Q: What does PBEsol ΔSCF on HSE06 geometries give for a Si atom (bonded to 2 O at 1.62 to 1.63 Å and 2 N at 1.67 to 1.92 Å; 2.5 Å from the defect's centre; 1.7 Å into the amorphous SiO2 from the interface at the Si face (0001) of 4H-SiC) at an O vacancy (charge +2; 3.9 Å into the amorphous SiO2 from the interface at the Si face (0001) of 4H-SiC) in a stack of nitrided SiO2 layer on the basal faces of 4H-SiC (remark: atoms' shifts narrowly missed their lab check; one small model of the interface; the frozen core made Si's shifts 12% too large in test molecules; includes this model's interface dipole)?
A: The final-state (screening) part of the Si 2p shift (relative to the mean line inside the 4H-SiC without the defect) is 0.71 eV.